SCAN+rVV10 run on Ta₈B₃P in P422 (remark: doubtful: it includes the strain energy of another functional's geometry) finished: formation enthalpy = -0.6 eV per atom
PBEsol run on Pd₅Se (palladium selenide) in C2/m finished: formation enthalpy = -0.1 eV per atom
PET-OMat-S (machine-learned potential) run on Pt₄Cu₅ intermetallic in I4/mmm finished: formation enthalpy = -0.1 eV per atom
r²SCAN+rVV10 run on BaAu₂SiSe₄ in I222 (remark: doubtful: it includes the strain energy of another functional's geometry) finished: formation enthalpy = -0.8 eV per atom
PET-MAD-S 1.6 (machine-learned potential) run on Ag2Cu2AlInGa2Se4Te4 in C2 finished: formation enthalpy = -0.5 eV per atom
r²SCAN+D3(BJ) run on Sc₆Zr₃S₂O in C2/m finished: formation enthalpy = -1.2 eV per atom
PBEsol run on Hf6CuTe2 in P-62m finished: formation enthalpy = -0.4 eV per atom
r2SCAN run on Ti₃VMo₄Pd₄ intermetallic in I4mm finished: formation enthalpy = -0.4 eV per atom